r2SCAN run on As3 La4 O4 (No. 38) finished: states at the Fermi level per eV per atom of its element (La 5d) = 0.034, states at the Fermi level per eV per atom of its element (La 4f) = 0.010, states at the Fermi level per eV per atom of its element (As 4s) = 0.002, states at the Fermi level per eV per atom of its element (As 4p) = 0.19, states at the Fermi level per eV per atom of its element (O 2p) = 0.007